formula, system, method, remark, fundamental frequency in the Morse oscillator model [1/cm]
hydroxylated monoclinic HfO2(001) slab carrying 7.6 bridging OH groups per square nanometer, "band of the O-H stretch of hydrogen-bonded OH bonded to two Hf (the 3rd highest in wavenumber of 3 such; one mode per cell) at the reacting site before the step O-H* + (O)2HfCl2* → (O)3HfCl* + HCl (earlier: HfCl4 binds at O-H and loses Cl as HCl, then the grafted group loses Cl as HCl to another O-H; one surface proton had also moved), A_cell = 1.1 nm²", r2SCAN+rVV10, such values missed their lab check in r2SCAN+rVV10; rough for a hydrogen-bonded group, 2702
low-cristobalite SiO2(101) (single-silanol coverage: 4.9 nm⁻²), "band of the O-H stretch of weakly hydrogen-bonded OH bonded to Si (2 modes per cell) at the reacting site after the step Ta-O-H* + HfCl4 → Ta-O-HfCl3* + HCl (earlier: TaCl5 binds at O-H and loses Cl as HCl, then H2O replaces the grafted group's Cl with OH, releasing HCl (four times)), A_cell = 1.6 nm²", r2SCAN+rVV10, such values missed their lab check in r2SCAN+rVV10; the product may have lower forms; rough for a hydrogen-bonded group, 3522